First-principles data

amorphous indium gallium zinc oxide with an atomic ratio of In:Ga:Zn = 1:4:1, In atom (neighbours O at 2.06, 2.11, 2.15, 2.16 and 2.25 Å; nearest metal Zn at 3.07 Å; 4.35 Å from the defect) at an O vacancy with one H 3.7 Å away (charge 0; as H on metal; the missing O was bonded to 3 Ga; the metals nearest to the vacant site are Ga at 1.5 Å, Zn at 2.1 Å, Ga at 2.6 Å, Ga at 3.1 Å and In at 4.0 Å) by DFT-r2SCAN (remark: not checked against measurements; a learned potential made the glass; this method's Ga and In couplings were 30 to 70% too small in two measured radicals; the isotropic part lacks core polarization; this form is never the stable one in HSE06) => isotropic part of the ¹¹⁵In hyperfine tensor 61.8 MHz, principal hyperfine parameter A_ii of ¹¹⁵In (smallest in magnitude) 59.3 MHz, intermediate-magnitude principal value of the ¹¹⁵In hyperfine tensor 60.1 MHz, principal ¹¹⁵In hyperfine coupling constant of greatest magnitude 66.0 MHz
amorphous InGaZnO4 (cooled at 3 K/ps), In atom (neighbours O at 2.12, 2.17, 2.20, 2.22, 2.23 and 2.29 Å; nearest metal Ga at 3.03 Å; 4.52 Å from the defect) at an O vacancy with one H 2.8 Å away (charge 0; as H on metal; the missing O was bonded to 1 Ga and 3 Zn; the metals nearest to the vacant site are Zn at 1.9 Å, In at 2.2 Å, Zn at 2.6 Å, Zn at 2.7 Å and Zn at 3.1 Å) by HSE06 on r2SCAN geometries (remark: not checked against measurements; a learned potential made the glass; it may ionize in a larger cell; this method's Ga and In couplings were 30 to 70% too small in two measured radicals; the isotropic part lacks core polarization; this form is never the stable one in HSE06) => isotropic part of the ¹¹⁵In hyperfine tensor 113 MHz, principal hyperfine parameter A_ii of ¹¹⁵In (smallest in magnitude) 112 MHz, intermediate-magnitude principal value of the ¹¹⁵In hyperfine tensor 113 MHz, principal ¹¹⁵In hyperfine coupling constant of greatest magnitude 114 MHz
amorphous indium gallium zinc oxide with an atomic ratio of In:Ga:Zn = 2:3:1, In atom (neighbours O at 2.09, 2.10, 2.10 and 2.25 Å; nearest metal Ga at 3.21 Å; 2.03 Å from the defect) with the most spin in its sphere at an O vacancy with one H 3.3 Å away (charge 0; as H on metal; the missing O was bonded to 2 In, 1 Ga and 1 Zn; the metals nearest to the vacant site are In at 1.9 Å, In at 2.0 Å, In at 2.6 Å, In at 2.8 Å and Ga at 3.4 Å) by LAK on r2SCAN geometries (remark: not checked against measurements; a learned potential made the glass; the isotropic part lacks core polarization; this form is never the stable one in HSE06) => isotropic part of the ¹¹⁵In hyperfine tensor 1905 MHz, principal hyperfine parameter A_ii of ¹¹⁵In (smallest in magnitude) 1851 MHz, intermediate-magnitude principal value of the ¹¹⁵In hyperfine tensor 1855 MHz, principal ¹¹⁵In hyperfine coupling constant of greatest magnitude 2008 MHz
amorphous indium gallium zinc oxide with an atomic ratio of In:Ga:Zn = 10:1:1, In atom (neighbours O at 2.11, 2.18, 2.28, 2.31, 2.35, 2.43 and 2.58 Å; nearest metal In at 3.03 Å; 4.6 Å from the defect) at an O vacancy (charge +1; the missing O was bonded to 2 In and 1 Ga; nearest metals In at 1.8 Å, In at 2.2 Å, Ga at 2.8 Å, In at 3.2 Å and In at 3.5 Å) by LAK on r2SCAN geometries (remark: not checked against measurements; a learned potential made the glass; it may ionize in a larger cell; the isotropic part lacks core polarization; this form is never the stable one in HSE06) => isotropic part of the ¹¹⁵In hyperfine tensor 54.9 MHz, principal hyperfine parameter A_ii of ¹¹⁵In (smallest in magnitude) 54.3 MHz, intermediate-magnitude principal value of the ¹¹⁵In hyperfine tensor 54.7 MHz, principal ¹¹⁵In hyperfine coupling constant of greatest magnitude 55.7 MHz